First-principles data

[r2SCAN] InGaZnO₄ (amorphous), Ga atom (bonded to 4 O; 3.74 Å from the defect) at an O vacancy (charge 0; the missing O was bonded to 2 In, 1 Ga and 1 Zn; nearest metals Ga at 1.4 Å, In at 2.0 Å, Zn at 2.5 Å, In at 2.7 Å and Zn at 3.2 Å) (remark: not checked against measurements; a learned potential made the glass; with the core hole its sign may differ): initial-state Ga 1s binding-energy shift (relative to its element's mean in the defect-free film) = -0.34 eV, initial-state Ga 1s binding-energy shift (relative to the same atom without the defect) = -0.08 eV